Compound	Case	Functional	Remark	¹⁷O quadrupolar coupling constant C_Q [MHz]
a-InGaZnO4 (cooling rate 270 K/ps)	O atom (bonded to 1 In, 1 Ga and 2 Zn at 1.85 to 2.45 Å), pristine structure from quench run 3	HSE06 on r²SCAN geometries	such values missed their lab check; a learned potential made the glass	2.59